Calculated properties

## Sc4In3N7 [R3m]
r²SCAN results
remark: doubtful: it includes the strain energy of another functional's geometry
energy difference ΔE with respect to the R-3m arrangement having 14% dissimilar-atom pairs: 7.043 meV atom⁻¹